formula, symmetry, system, observed, method, remark, result
Bi4Sb2SeTe8, "P3m1, #156", "Bi_Sb⁰ defect (site 2 of 2), 45-atom supercell", -, CAM-B3LYP, -, computed largest energy gap near the Fermi level 2.708 eV; computed energy of the lowest unoccupied state relative to the highest occupied state 2.708 eV
PtSn2Zr2S10, "P3m1, #156", "V_S⁰ defect (site 7 of 10), 45-atom supercell", -, HSE06+D3(BJ), -, computed largest energy gap near the Fermi level 1.211 eV; computed energy of the lowest unoccupied state relative to the highest occupied state 1.211 eV
TaLi3SSe3, "R3m, #160", "V_S⁰ defect, 32-atom supercell", -, DFT-HSE06, -, computed largest energy gap near the Fermi level 2.129 eV; computed energy of the lowest unoccupied state relative to the highest occupied state 2.129 eV
CoCs3H6, "Fm-3m, #225", -, -, DSH, -, computed largest energy gap near the Fermi level 5.556 eV; computed energy of the lowest unoccupied state relative to the highest occupied state 5.556 eV
InNa3P2O8, "C2/m, #12", "N_O defect (site 3 of 3), on 1 of 24 sublattice sites", -, GW (G₀W₀@r2SCAN), -, computed largest energy gap near the Fermi level 3.773 eV; computed energy of the lowest unoccupied state relative to the highest occupied state 3.773 eV
SiO2 (silicon(IV) oxide), "P1, #1", -, SiO2 (phase not stated): band gap = 9.0 eV (300 K), DFT (LDA), -, computed largest energy gap near the Fermi level 5.629 eV; computed energy of the lowest unoccupied state relative to the highest occupied state 5.629 eV
KGeH3 (germylpotassium), "P21/m, #11", "Sn_Ge defect, on 1 of 6 sublattice sites", -, DFT-HSE06, -, computed largest energy gap near the Fermi level 3.088 eV; computed energy of the lowest unoccupied state relative to the highest occupied state 3.088 eV
SrNi2V2O8, R-3, "neutral V-on-Sr antisite, 52-atom cell", -, DFT-HSE06, doubtful, computed largest energy gap near the Fermi level 2.433 eV